First-principles data

According to PBE+D3, ordered Mg0.5Zn0.5O [R-3m] (remark: doubtful) has a lowest q = 0 optical phonon frequency ν_opt (minus sign if imaginary) of 178.7 cm^-1.
According to DFT (PBEsol), LiAgCu [Imma] has a lowest q = 0 optical phonon frequency ν_opt (minus sign if imaginary) of 46.97 cm^-1.
At the DFT-LDA level, Ag2NiSn [Fm-3m] shows a lowest q = 0 optical phonon frequency ν_opt (minus sign if imaginary) of 103.4 cm^-1.
At the PBE+D3(BJ) level, ordered In0.25Ga0.75Se [P3m1] shows a lowest q = 0 optical phonon frequency ν_opt (minus sign if imaginary) of 18.19 cm^-1.
According to DFT (PBE), ordered Cd0.6Hg0.4Te [R3m] has a lowest q = 0 optical phonon frequency ν_opt (minus sign if imaginary) of 16.80 cm^-1.
According to CHGNet 0.3.0 (machine-learned potential), marcasite-type RuP2 [Pnnm] has a lowest q = 0 optical phonon frequency ν_opt (minus sign if imaginary) of -116.4 cm^-1.
At the rVV10 level, MoSTe [R3m] (+2% uniaxial strain along [1-100], other dimensions held) shows a lowest q = 0 optical phonon frequency ν_opt (minus sign if imaginary) of 151.2 cm^-1.
At the CHGNet 0.3.0 (machine-learned potential) level, Y2Mn2O3S3 [P-4m2] shows a lowest q = 0 optical phonon frequency ν_opt (minus sign if imaginary) of -178.8 cm^-1.
According to PET-OMat-S (machine-learned potential), Ir2PtNi [P3m1] has a lowest q = 0 optical phonon frequency ν_opt (minus sign if imaginary) of 55.24 cm^-1.
At the SevenNet-l3i5 (machine-learned potential) level, ordered GaAs0.75Sb0.25 [Amm2] shows a lowest q = 0 optical phonon frequency ν_opt (minus sign if imaginary) of 58.14 cm^-1.
At the PET-OMAD-S+D3(BJ) (machine-learned potential) level, Zn3Se2Te [P63mc] shows a lowest q = 0 optical phonon frequency ν_opt (minus sign if imaginary) of 25.61 cm^-1.
At the SevenNet-0 (machine-learned potential) level, Cs2Ge2Cl3Br3 [Cm] shows a lowest q = 0 optical phonon frequency ν_opt (minus sign if imaginary) of 10.18 cm^-1.
At the DFT (PBEsol) level, SrCa3F8 [Pm-3m] shows a lowest q = 0 optical phonon frequency ν_opt (minus sign if imaginary) of 117.9 cm^-1, an average high-frequency dielectric constant of 2.307, a zero-frequency electronic refractive index (directional average) of 1.519 and a ne − no of 0.000.
According to PET-OMAD-S (machine-learned potential), TaNb3As2N2 [Cm] has a lowest q = 0 optical phonon frequency ν_opt (minus sign if imaginary) of 134.5 cm^-1.
According to DFT (PBEsol), fluorite-type PtSn2 has a lowest q = 0 optical phonon frequency ν_opt (minus sign if imaginary) of 130.3 cm^-1.
According to SevenNet-l3i5+D3(BJ) (machine-learned potential), Zn4SnSiO8 [I-4] has a lowest q = 0 optical phonon frequency ν_opt (minus sign if imaginary) of 77.03 cm^-1.
According to MACE-MPA-0 (machine-learned potential), Y2TaNbO8 [C2] has a lowest q = 0 optical phonon frequency ν_opt (minus sign if imaginary) of 110.5 cm^-1.
At the PET-MAD-S 1.6 (machine-learned potential) level, ordered Zr0.5Ti0.5H [Pm] shows a lowest q = 0 optical phonon frequency ν_opt (minus sign if imaginary) of 106.9 cm^-1.
According to MACE-MPA-0+D3(BJ) (machine-learned potential), HfZr2SiO8 [P-4m2] has a lowest q = 0 optical phonon frequency ν_opt (minus sign if imaginary) of -248.1 cm^-1.
At the DFT (PBEsol) level, Cs2HgS [Fm-3m] shows a lowest q = 0 optical phonon frequency ν_opt (minus sign if imaginary) of 46.46 cm^-1, an average high-frequency dielectric constant of 6.590, a zero-frequency electronic refractive index (directional average) of 2.567 and a ne − no of 0.000.
According to MACE-MPA-0 (machine-learned potential), RhCuAl2 [P4/mmm] (on the lattice of NiCuAl2) has a lowest q = 0 optical phonon frequency ν_opt (minus sign if imaginary) of 132.5 cm^-1.
At the DFT (PBE) level, La2YLuO6 [P3m1] shows a lowest q = 0 optical phonon frequency ν_opt (minus sign if imaginary) of 57.73 cm^-1, an average high-frequency dielectric constant of 4.630, a zero-frequency electronic refractive index (directional average) of 2.152 and a ne − no of -0.044.
According to PBE+D3(BJ), trigonal selenium [P3221] has a lowest q = 0 optical phonon frequency ν_opt (minus sign if imaginary) of 127.5 cm^-1.
At the PBE+D3(BJ) level, WMoSe2Te2 [P-6m2] shows a lowest q = 0 optical phonon frequency ν_opt (minus sign if imaginary) of 30.66 cm^-1.